Computed values

Y2PCl3 in P4/mmm by PBEsol => density of states within about 0.2 eV of the Fermi level 0.241 states/eV per atom
FeB2 in P6/mmm, +1.2% uniaxial strain along [0001] by PBEsol => density of states within about 0.2 eV of the Fermi level 0.718 states/eV per atom, mean Fermi velocity 3.087 10⁵ m/s, spin polarisation near the Fermi level -52.64 %, largest spin moment on one atom 0.622 μB, energy relative to the unstrained cell 0.816 meV/atom, uniaxial stress, positive in tension 2.606 GPa
Hf4TiN5 in I4/mmm, -0.5% biaxial strain in the (001) plane by LDA => density of states within about 0.2 eV of the Fermi level 0.339 states/eV per atom, energy relative to the unstrained cell 1.089 meV/atom, mean in-plane stress, positive in tension -3.660 GPa
ordered Hf0.5Ti0.5N in P4/mmm by r2SCAN+rVV10 => density of states within about 0.2 eV of the Fermi level 0.387 states/eV per atom, mean Fermi velocity 7.786 10⁵ m/s
RhCu2Al6 in C2/m, at p = 15 GPa by TPSS (remark: doubtful) => density of states within about 0.2 eV of the Fermi level 0.257 states/eV per atom
K2OsMoO6 in P4/mmm by r2SCAN => density of states within about 0.2 eV of the Fermi level 0.268 states/eV per atom
Fe3CoPt3 in Cm by PBE => density of states within about 0.2 eV of the Fermi level 0.924 states/eV per atom, spin polarisation near the Fermi level -50.21 %, largest spin moment on one atom 2.781 μB
antifluorite dipotassium hexabromoosmate by RPBE => density of states within about 0.2 eV of the Fermi level 0.530 states/eV per atom, spin polarisation near the Fermi level -98.83 %, largest spin moment on one atom 1.313 μB
Ba3LaAs2 in Immm by PBEsol => density of states within about 0.2 eV of the Fermi level 0.845 states/eV per atom, shear modulus (Hill average) 17.48 GPa, Young's modulus (Hill average) 44.70 GPa
Fe2PtNi in Pmmm by LDA => density of states within about 0.2 eV of the Fermi level 0.734 states/eV per atom, mean Fermi velocity 3.588 10⁵ m/s, spin polarisation near the Fermi level -39.26 %, largest spin moment on one atom 2.645 μB
ZrTi2Ni2Si3 in Pm by LDA => density of states within about 0.2 eV of the Fermi level 0.991 states/eV per atom
ordered Zr0.5Ti0.5Si in Pmn2_1, (001) biaxial strain, ε = +1% by PBE => density of states within about 0.2 eV of the Fermi level 0.302 states/eV per atom, energy relative to the unstrained cell 2.903 meV/atom, mean in-plane stress, positive in tension 2.940 GPa